Calculated properties

[DFT-PBEsol] Ca2CdPSb [Cmc2_1]: volume per atom = 26.0 A^3/atom
[DFT-r2SCAN] MgPbP2 [I-42d]: volume per atom = 26.4 A^3/atom